Simulation summary

Crystal & System & Theory & Computed E_g (direct) [eV] \\
\hline
β-NaN3 & at 2.5 GPa & PBE0@PBE & 6.477 \\